Calculations on monoclinic O4 Ti1 Zr1 (Pc) (+0.75% uniaxial strain parallel to [100]) with DFT (PBEsol) yield a lattice constant a of 4.988 angstrom, a length of lattice vector b of 4.941 angstrom, a unit cell dimension c of 5.333 angstrom, a mass density of 5.166 g cm⁻³, an average nearest-neighbour interatomic distance of 1.915 angstrom and a minimum first-shell distance around Ti of 1.837 angstrom. Measurements on unstrained O4 Ti1 Zr1 (orthorhombic, Pbcn) find a density of 5.15 g/cm³ (theoretical density from unit cell).
Calculations on HfZr3O8 (I-42m) (+0.75% biaxial strain in the (110) plane) with DFT (PBEsol) yield a me* of 0.80 m_e.
Calculations on TlAlSb2 (P-4m2) with HSE06 hybrid DFT yield a calculated bandgap energy of 0.16 eV.
With DFT (PBE), we obtain for orthorhombic Al3 B5 C1 (Amm2) (-1.5% biaxial strain parallel to (001)) a d_max from Al to its first coordination shell of 2.473 angstrom and a (001) out-of-plane strain of 0.395 %.